Compound; Symmetry; Case; Theory; Calculated smallest direct gap [eV]
calcium fluoride CaF₂; -; film with its surfaces parallel to the (010) planes, about 7 Å thick, with chlorine in place of the outermost fluorine; HSEsol; 7.507
BaSeS₃; P2₁/m; -; HSE06@PBE; 1.817